Calculated properties

Within GGA-PBEsol, Be substituting for Cd in CdSiP2 (space group I-42d) (1 in 8) is found to have a substitution energy of -0.02 eV.